PBEsol on r2SCAN+rVV10 geometries gives a freestanding (101)-oriented Hf₀.₅Zr₀.₅O₂ thin film 8 cation layers thick, cut from the ferroelectric orthorhombic Pca2_1 phase (polar axis c, Hf and Zr in alternate planes, with 1 × (3 O replaced by 2 N) on each face per 37 Å² cell, faces named by its polarization as cut) (remark: not checked against measurements; the film left that phase as it relaxed, and what it became depends on the search; the bare film is only metastable) a substitution energy relative to the bare film per 3 O replaced with 2 N, with NH₃ as reactant and H₂O as product (negative if favourable) of 3.643 eV.